Crystal	Space group	Theory	Remark	ΔEf [eV per atom]
NaO₂STa	P4/mmm, tetragonal	PBEsol	-	-2.09
Fe₃CoNi₈ intermetallic	P2/m, monoclinic	PET-OMat-S (machine-learned potential)	-	-0.08
CNNbTi	Cm, monoclinic	PBE	doubtful: it includes the strain energy of another functional's geometry	-1.10
CdClHgSb	P3m1, trigonal	PBE	-	-0.25
calcium aluminum nitride (Ca₃AlN₃)	P4/mmm, tetragonal	PBEsol	-	-0.89
Fe2GeSi	P-6m2	PBE	doubtful: it includes the strain energy of another functional's geometry	-0.23
cadmium mercury telluride (CdHg₄Te₅)	I4̄m2, tetragonal	MACE-MPA-0+D3(BJ) (machine-learned potential)	-	-0.15
GeNi₂Pt₂Si₃	Pm, monoclinic	MACE-MPA-0 (machine-learned potential)	-	-0.52
C₂GeSi₃	P6₃mc, hexagonal	LDA	doubtful: it includes the strain energy of another functional's geometry	0.14
AgAuSn₂ intermetallic	P3̄m1, trigonal	PBE	-	-0.10
gallium aluminum antimonide (GaAl₃Sb₄)	Pmm2, orthorhombic	LDA	doubtful: it includes the strain energy of another functional's geometry	0.11
stannite-type Cu₂HgSiTe₄	-	r2SCAN	-	-0.15
GeHfO₈Si₂	P3m1, trigonal	PBEsol	-	-2.57
titanium vanadium silicide (Ti₃VSi₄)	Pmmm, orthorhombic	RPBE	doubtful: it includes the strain energy of another functional's geometry	-0.41
GaAl₂Bi₃ intermetallic	P3m1, trigonal	PBE	doubtful: it includes the strain energy of another functional's geometry	0.04
MnFePtAl intermetallic	F4̄3m, cubic	PBE	doubtful: it includes the strain energy of another functional's geometry	-0.39